Simulation summary

We ran PBEsol on HSE06 geometries on substitutional Al on the Hf site adjacent to substitutional Lu on the Hf site (Al(Hf)–Lu(Hf)) in baddeleyite-type hafnia (charge -1, spin 1/2, about C1 symmetry, nucleus: Hf with 7 O at 2.03 to 2.28 Å, 3.72 Å from the atom with the most spin) (remark: this charge is never the stable one; the isotropic part lacks core polarization) and found that its ¹⁷⁷Hf isotropic hyperfine parameter a_iso is -5.00 MHz and its dipolar ¹⁷⁷Hf hyperfine coupling constant T (A∥ = a_iso + 2T) is 1.09 MHz.